formula	space group	method	result
orthorhombic BaMgH4	No. 63	r2SCAN+rVV10	lowest Γ-point optical vibrational wavenumber 76 cm-1; frequency of the highest optical mode at the Γ point (LO–TO splitting included) 1497 cm-1; mean wavenumber of the polar vibrational modes 125 cm-1
orthorhombic Rb2WS4	No. 62	r2SCAN+rVV10	lowest Γ-point optical vibrational wavenumber 25 cm-1; frequency of the highest optical mode at the Γ point (LO–TO splitting included) 499 cm-1
cubic RbTlCl2	No. 225	r2SCAN+rVV10	lowest Γ-point optical vibrational wavenumber 55 cm-1; frequency of the highest optical mode at the Γ point (LO–TO splitting included) 178 cm-1; mean wavenumber of the polar vibrational modes 65 cm-1
tetragonal TlHgBr3	No. 123	r2SCAN+rVV10	lowest Γ-point optical vibrational wavenumber 10 cm-1; frequency of the highest optical mode at the Γ point (LO–TO splitting included) 211 cm-1; mean wavenumber of the polar vibrational modes 12 cm-1